compound & space group & system & theory & remark & highest optical phonon frequency at Γ [1/cm] \\
\hline
Ba2InAsO6 & P4/mmm & - & PBEsol & without LO-TO splitting & 718 \\
Al$_2$NiRh & P4/mmm & external pressure of 1.5 GPa & MACE-MPA-0 (machine-learned potential) & without LO-TO splitting & 374 \\
HgCdTe$_2$ & P3m1 & external pressure of 1 GPa & PBEsol & without LO-TO splitting & 150 \\
Rh & P6$_3$/mmc & - & MACE-MPA-0 (machine-learned potential) & without LO-TO splitting & 226 \\